Calculated properties

ScIrCuSn in F-43m by r²SCAN => g(EF) 0.48 per eV per atom
B2 CaPd by r²SCAN => mean atoms-in-molecules (AIM) charge on Ca 1.34 e, mean atoms-in-molecules (AIM) charge on Pd -1.34 e
FeNbTe5 in Cmcm, no. 63 by r²SCAN+rVV10 => largest local spin moment inside an integration sphere 2.54 μ_B, total energy of the lowest non-AM ordering minus that of the lowest AM ordering -30 meV per magnetic atom
SrSnF4 in P4/mmm, no. 123 by r²SCAN => 5s-projected electron count per Sn site in the occupied bands 1.9, centre of gravity of the occupied Sn 5s states with respect to the top of the valence band -3.44 eV, 5p-projected electron count per Sn site in the occupied bands 0.7, centre of gravity of the occupied Sn 5p states with respect to the top of the valence band -4.61 eV, 2p-projected electron count per F site in the occupied bands 5.7, centre of gravity of the occupied F 2p states with respect to the top of the valence band -3.81 eV
C10H4Br2N4S4 in P21/c, no. 14 by r²SCAN+rVV10 => electron effective mass along [001] 0.98 m₀, electron effective mass along the b axis 1.9 m₀
C3H10N2TeZn in Pbcm, no. 57 by r²SCAN+rVV10 => band gap pressure coefficient 191 meV/GPa, calculated bandgap volume deformation potential αV -2.99 eV, calculated volume deformation potential of the minimum direct band gap -2.62 eV, K 15.7 GPa
Zr3CoNiPdAl3 in P-6, no. 174 by r²SCAN => modulus of rigidity 65.3 GPa, Young's modulus 170 GPa, Poisson ratio 0.30, crystal density 6.52 g/cm^3, K 145 GPa, elastic anisotropy index Aᵁ 1.3
Ti2MnGe2 in P4/mbm, no. 127 by r²SCAN => compression modulus 122 GPa
YTi4Rh5 in P4/mmm by r²SCAN => volume 16 A^3/atom
Cs3ScU2Te6 in C2/m, no. 12 by r²SCAN+rVV10 shifted to the HSE06 gap => long-wavelength refractive index 2.62, ε_inf 6.86, refractive index at a wavelength of 589 nm 2.32, Δn(λ → ∞) 0.334, Δn at 589 nm 0.167, direct absorption onset at α = 1 μm⁻¹ 1.19 eV
ScTi2P in Cmcm, no. 63 by r²SCAN => volume-normalised absorption cross-section of a small spherical particle in water over 400–700 nm 16 μm²/μm³, volume-normalised absorption cross-section of a small spherical particle in water over 700–1350 nm 5.3 μm²/μm³
ordered Rb0.5K0.5MgP in P4mm, no. 99 by HSE => calculated band gap 2.4 eV
K3Ag2PuBr9 in C2/m, no. 12 by r²SCAN+U => bare plasma frequency ωpl 0.64 eV, root-mean-square Fermi velocity 1.16 ×10⁵ m/s, bulk resistivity × electron mean free path 161 ×10⁻¹⁶ Ω m², lowest free-carrier plasma energy 0.47 eV, max. plasma freq. 0.74 eV, figure of merit ρλ along the optimal transport axis 124 ×10⁻¹⁶ Ω m²
Sr2CuPdO4 in P4/mmm, no. 123 by r²SCAN => ΔHf -1.9 eV atom⁻¹
Sr2Al2SiO7 in P21 by r²SCAN => modulus of rigidity 56.6 GPa, Young's modulus 144 GPa, Poisson ratio 0.27, crystal density 3.79 g/cm^3, K 105 GPa, elastic anisotropy index Aᵁ 0.17
Sr2PtCu2 in Immm, no. 71 by r²SCAN => mean atoms-in-molecules (AIM) charge on Sr 1.28 e, mean atoms-in-molecules (AIM) charge on Pt -1.54 e, mean atoms-in-molecules (AIM) charge on Cu -0.52 e